Al-site Co in the Σ5 (310)/[001] symmetric tilt GB of RuAl with the CsCl structure, solute concentration per unit boundary area: 3.55 nm⁻²
functional: DFT (LDA)
magnetic moment of the Co impurity: 0.96 μ_B

Co at the (10-12)[1-210] symmetric tilt grain boundary in hcp Ru, substituting for Ru, 2.92 solute atoms per nm²
functional: DFT (LDA)
remark: the functionals differ on the solute's moment
magnetic moment of the Co impurity: 0.00 μ_B

Co at the Σ7(321)[-111] symmetric tilt GB in bcc W, sitting substitutionally on W positions, solute excess counted as 1.06 solute atoms per nm²
functional: DFT (LDA)
remark: the functionals differ on the solute's moment
magnetic moment of the Co impurity: 0.00 μ_B

Co at the Σ5 (210)[001] symmetric tilt grain boundary in fcc Ir, sitting substitutionally on Ir positions, solute excess counted as 3.03 solute atoms per nm²
functional: DFT (LDA)
magnetic moment of the Co impurity: 1.13 μ_B

substitutional Co on Al sites at the Σ3 (112)[1-10] STGB in CsCl-structured NiAl, solute concentration per unit boundary area: 1.24 nm⁻²
functional: DFT (LDA)
magnetic moment of the Co impurity: 1.06 μ_B

Co at the Σ11 [1-10] symmetric tilt grain boundary with (113) boundary plane in fcc Cu, sitting substitutionally on Cu positions, solute excess counted as 1.18 solute atoms per nm²
functional: DFT (LDA)
remark: the solute's site lies off the boundary plane
magnetic moment of the Co impurity: 1.08 μ_B

Co at the Σ5 (210)[001] symmetric tilt grain boundary in fcc Rh, sitting substitutionally on Rh positions, solute excess counted as 6.19 solute atoms per nm²
functional: DFT (LDA)
magnetic moment of the Co impurity: 1.48 μ_B